First-principles data

Within HSE06 with independent particles, Ti₃PbO₇ (space group #11) (wavelength: 193) is found to have a linear absorption coefficient at a wavelength of 193 nm from HSE06 hybrid-functional bands of 94.49 per μm, an ion-clamped IPA dielectric constant computed on HSE06 bands of 5.03 and an Abbe number νd calculated with HSE06 bands of 22.3.
Within HSE06 with independent particles, thorium oxysulfide (ThOS) (space group #129) (wavelength: 193) is found to have a linear absorption coefficient at a wavelength of 193 nm from HSE06 hybrid-functional bands of 109.01 per μm and an ion-clamped IPA dielectric constant computed on HSE06 bands of 6.05.
NbTiCrO₆ (space group #113) (wavelength: 193) was studied in HSE06 with independent particles, where its linear absorption coefficient at a wavelength of 193 nm from HSE06 hybrid-functional bands equals 85.36 per μm, its ion-clamped IPA dielectric constant computed on HSE06 bands equals 5.23 and its Abbe number νd calculated with HSE06 bands equals 18.0.
Within HSE06 with independent particles, FeLaCaO₄ (space group #36) (wavelength: 193) is found to have a linear absorption coefficient at a wavelength of 193 nm from HSE06 hybrid-functional bands of 48.88 per μm, an ion-clamped IPA dielectric constant computed on HSE06 bands of 4.15 and an Abbe number νd calculated with HSE06 bands of 25.8.
MoTl₂LiF₆ (space group #225) (wavelength: 193) was studied in HSE06 with independent particles, where its linear absorption coefficient at a wavelength of 193 nm from HSE06 hybrid-functional bands equals 31.24 per μm, its ion-clamped IPA dielectric constant computed on HSE06 bands equals 3.20 and its Abbe number νd calculated with HSE06 bands equals 36.9.
BiTeF (space group #129) (wavelength: 193) was studied in HSE06 with independent particles, where its linear absorption coefficient at a wavelength of 193 nm from HSE06 hybrid-functional bands equals 140.45 per μm and its ion-clamped IPA dielectric constant computed on HSE06 bands equals 22.17.
trirutile WCr₂O₆ (wavelength: 193) was studied in HSE06 with independent particles, where its linear absorption coefficient at a wavelength of 193 nm from HSE06 hybrid-functional bands equals 73.90 per μm, its ion-clamped IPA dielectric constant computed on HSE06 bands equals 5.33 and its Abbe number νd calculated with HSE06 bands equals 16.2.
Within HSE06 with independent particles, CoCrWO6 (space group P312) (wavelength: 193) is found to have a linear absorption coefficient at a wavelength of 193 nm from HSE06 hybrid-functional bands of 81.53 per μm and an ion-clamped IPA dielectric constant computed on HSE06 bands of 6.59.
MgAgF₅ (space group #15) (wavelength: 193) was studied in HSE06 with independent particles, where its linear absorption coefficient at a wavelength of 193 nm from HSE06 hybrid-functional bands equals 67.60 per μm, its ion-clamped IPA dielectric constant computed on HSE06 bands equals 2.70 and its Abbe number νd calculated with HSE06 bands equals 13.6.
Bi₃LuO₆ (space group #7) (wavelength: 193) was studied in HSE06 with independent particles, where its linear absorption coefficient at a wavelength of 193 nm from HSE06 hybrid-functional bands equals 83.40 per μm, its ion-clamped IPA dielectric constant computed on HSE06 bands equals 5.21 and its Abbe number νd calculated with HSE06 bands equals 18.8.
SmLi₃I₆ (space group #12) (wavelength: 193) was studied in HSE06 with independent particles, where its linear absorption coefficient at a wavelength of 193 nm from HSE06 hybrid-functional bands equals 66.25 per μm, its ion-clamped IPA dielectric constant computed on HSE06 bands equals 4.14 and its Abbe number νd calculated with HSE06 bands equals 18.6.
Bi₈SiF₆ (space group #1) (wavelength: 193) was studied in HSE06 with independent particles, where its linear absorption coefficient at a wavelength of 193 nm from HSE06 hybrid-functional bands equals 115.50 per μm and its ion-clamped IPA dielectric constant computed on HSE06 bands equals 11.18.